SnTiHfS6 (Cm)
functional: HSE06+D3(BJ)
computed VBM–CBM gap: 1.29 eV

Be2ZnHgS4 (Pm)
functional: evGW0@r2SCAN
computed VBM–CBM gap: 3.08 eV

BaCaIrZn6 (P3m1)
functional: HSE06
computed VBM–CBM gap: 0.00 eV

ZrAl2PbO6 (P-3m1)
functional: HSE06
computed VBM–CBM gap: 1.93 eV

ZnCd4SeTe4 (Cm), (010) facet, thickness t = 8.9 Å
functional: r²SCAN
computed VBM–CBM gap: 1.89 eV

In2CuPd3 (P4/mmm), (101) facet, thickness t = 9.2 Å
functional: r2SCAN+SOC
computed VBM–CBM gap: 0.00 eV

barium titanate (C2/c), (001) facet, thickness t = 5.9 Å
functional: HISS
computed VBM–CBM gap: 5.67 eV
measured: BaTiO3 (P4mm): band gap = 3.1 eV (undoped, approximate)

B2NP (P-4m2), (100) facet, thickness t = 13.0 Å
functional: HSE06
computed VBM–CBM gap: 1.02 eV

CuAlSe2 (R3m)
functional: PBEsol
computed VBM–CBM gap: 0.00 eV
measured: CuAlSe2 (I-42d): band gap = 2.6 eV

VMgI4 (P2/m), nanosheet, 2 layers thick
functional: HSE06+D3
computed VBM–CBM gap: 3.55 eV

MoWSe2Te2 (Cm)
functional: HSE06+D3
computed VBM–CBM gap: 1.36 eV

GaIn2Mg3 (Cmmm)
functional: HSEsol
computed VBM–CBM gap: 0.00 eV

BaPdIn (C2/m), (010) surface, 4.7 Å film
functional: r2SCAN+SOC
computed VBM–CBM gap: 0.00 eV

Pt2MnTa (I4/mmm)
functional: HSE03
computed VBM–CBM gap: 0.00 eV

AlNaP2Se6 (C2), nanosheet, 1 monolayer
functional: HSE06+D3
computed VBM–CBM gap: 3.21 eV

CaAs2 (Pnma), (010) facet, thickness t = 3.8 Å
functional: r²SCAN
computed VBM–CBM gap: 0.64 eV

CaSbO4 (P-1), (110) surface, 11.4 Å film
functional: HSEsol
computed VBM–CBM gap: 4.22 eV

Ni2Ti2GeSi (Pmc2_1), (010) facet, thickness t = 14.0 Å
functional: HISS
computed VBM–CBM gap: 0.00 eV

HfSrPbS4 (Cmmm)
functional: HSE06
computed VBM–CBM gap: 1.58 eV

NiIrCr, (010) thin film, ~8 Å thick, indexed on the ordered crystal's axes, outermost Cr replaced by V
functional: MS1
computed VBM–CBM gap: 0.00 eV

La2S3 (C2/m), (010) surface, 6.3 Å film
functional: PBEsol
computed VBM–CBM gap: 2.24 eV
measured: bulk La2S3 (phase not stated): band gap = 2.91 eV

Y3Pt2Si3 (Cmcm)
functional: r²SCAN
computed VBM–CBM gap: 0.00 eV

PbMnTeO6 (P312), (11-20) facet, thickness t = 5.1 Å
functional: HISS
remark: not the ground state
computed VBM–CBM gap: 3.17 eV

Sc3SiN, (100) thin film, thickness ≈ 9 Å, indices referred to the ordered cell
functional: HSE03+SOC
computed VBM–CBM gap: 0.00 eV

L12 Pt3Mn (Pm-3m), (311) facet, thickness t = 5.8 Å
functional: LDA
computed VBM–CBM gap: 0.00 eV

FeYSi (P4/nmm), (100) facet, thickness t = 12.0 Å
functional: BEEF-vdW
computed VBM–CBM gap: 0.00 eV

Ta3Mo (I4/mmm), (100) surface, 11.5 Å film
functional: HSE06
computed VBM–CBM gap: 0.00 eV

LaRhIn2 (Cmcm), (001) surface, 7.9 Å film
functional: HSE06
computed VBM–CBM gap: 0.00 eV

Pd2GdSi (Pnma), (100) facet, thickness t = 7.3 Å
functional: HISS
computed VBM–CBM gap: 0.00 eV

K2S2O5 (P2_1/m), (010) facet, thickness t = 12.3 Å
functional: HSE06
computed VBM–CBM gap: 4.55 eV

Pt2Nb (Immm)
functional: HSE03+SOC
computed VBM–CBM gap: 0.00 eV

LaSrAsS (R3m), (11-20) facet, thickness t = 8.6 Å
functional: HSE06
computed VBM–CBM gap: 1.57 eV